DFT results

Calculations on Ge3 Hf1 O8 [#65] (ε$_{biax}$ = -3.6% in the (001) plane) with mBJ yield a calculated E$_{g}$^dir of 4.227 eV.
Calculations on Al1 B1 Ga2 N4 [#25] with LDA yield a calculated E$_{g}$^dir of 2.411 eV.
With PBE+D3, we obtain for Ag2 In2 S1 Se3 [#5] (remark: doubtful: the gap is so narrow that the bands may be crossed or inverted) a calculated E$_{g}$^dir of 0.081 eV.
Calculations on As1 Ga1 In1 Sb1 [#156] with HSEsol yield a calculated E$_{g}$^dir of 0.364 eV.
With LDA (VWN), we obtain for alpha-CsCl [#221] a calculated E$_{g}$^dir of 4.615 eV. Measurements on it find a band gap of 8.4 eV (approximate, exciton absorption not clearly separated, optical absorption).
Calculations on Janus SnSSe [P3m1] with GW (G0W0 from PBE) yield a calculated E$_{g}$^dir of 1.410 eV.
With r2SCAN+D3(BJ), we obtain for Se2 Sn1 [#72] (uniaxially strained by +1.5% along [100]) a calculated E$_{g}$^dir of 1.812 eV. In experiments on unstrained Se2 Sn1 (CdI2 type, P-3m1), the smallest direct gap is 1.97 eV (single crystal, 77 K, allowed direct transitions, optical absorption edge).
Calculations on cubic WO$_{3}$ (uniaxially strained by -1% along [110]) with PBE yield a calculated E$_{g}$^dir of 1.732 eV. When unstrained WO3 (P21/c) is measured, the smallest direct gap is 3.5 eV (direct optical gap, photoelectrochemical).